Calculations on Bi31GdO16Se32 (space group P4mm) with hybrid DFT (HSE06) yield a calculated band gap of 1.10 eV.

With hybrid DFT (HSE06), we obtain for LiMgTiTaO6 (space group R3) a calculated band gap of 5.23 eV.